Simulation summary

Calculations on a surface O atom (bonded to H and 2 La, and to Zr of the adsorbate; level with the adsorbate-free surface's top heavy atom; one of 2 alike) beside the adsorbed product of the step O-Zr(C5H5)(NMe2)2* + H2O → O-Zr(C5H5)(NMe2)(OH)* + HNMe2 (earlier: ZrCp(NMe2)3 binds at O-H and loses NMe2 as HNMe2) on (0001)-oriented hexagonal La2O3 with a hydroxylated surface carrying 10.0 OH sites per nm² (coverage 0.83 per nm²) with HSE06 ΔSCF on r²SCAN+rVV10 geometries (remark: its lab check passed, but had no case like this; one of several forms of this termination; the surface is metastable, as it has a lower form; the substrate's O line converged slowly; the product may have lower forms; a little less sure, as it converged slowly) yield an O 1s binding energy shift relative to the substrate peak of 2.42 eV.